At the ωB97M-V//r²SCAN+rVV10 level, the reaction HfCl4 → HfCl3* + Cl* at a full inhibitor layer of 1,2,4-triazole (bound by triazole + OH* → C2H2N3* + H2O; 4.2 per nm²), less one molecule per cell, on amorphous HfO2 with 6.7 OH per nm² (1.19 nm² cell) (remark: not checked against measurements; an unconfirmed saddle; one patch of a glass that a learned potential made) shows a saddle-point energy relative to the isolated reactants of -0.52 eV, a surface reaction barrier starting from the adsorbed state of 1.00 eV and an increase in TS energy caused by the inhibitor, relative to the uninhibited surface, each at its best site of 2.02 eV.
According to r²SCAN+rVV10, the reaction Ru(chd)(CO)3 → C9H7O3Ru* + H* (by C-H scission, on the surface's metal atoms; Ru(chd)(CO)3 = tricarbonyl(1,3-cyclohexadiene)ruthenium) at a full inhibitor layer of aniline (bound by aniline → C6H6N* + ½ H2; 4.5 per nm²) on bare (100) face of TiN (A = 1.78 nm² per cell) (remark: not checked against measurements; from a constrained structure, not a true saddle) has a saddle-point energy relative to the isolated reactants of 4.41 eV, a surface reaction barrier starting from the adsorbed state of 4.91 eV and an increase in TS energy caused by the inhibitor, relative to the uninhibited surface, each at its best site of 4.75 eV.